Calculations on LiAu2As (C2) with r²SCAN yield a crystal density of 10.00 g cm⁻³, an E_hull (compound itself excluded from the hull) of 8 meV per atom and an atomisation energy per atom of 3.17 eV/atom.
With r²SCAN, we obtain for cubic perovskite cesium cadmium bromide a crystal density of 4.73 g cm⁻³, an E_hull (compound itself excluded from the hull) of 21 meV per atom and an atomisation energy per atom of 2.63 eV/atom. Measurements on CsCdBr3 (hexagonal, P63/mmc) find a density of 4.77 g/cm³.
Calculations on NaMn2AsS (P4mm) with r²SCAN yield a crystal density of 3.49 g cm⁻³, an E_hull (compound itself excluded from the hull) of 6 meV per atom and an atomisation energy per atom of 3.52 eV/atom.
With r2SCAN+rVV10, we obtain for Pd3Bi2S2 (I213) a crystal density of 9.20 g cm⁻³, an E_hull (compound itself excluded from the hull) of 1 meV per atom, an atomisation energy per atom of 3.91 eV/atom and a D(EF) of 0.22 per eV per atom.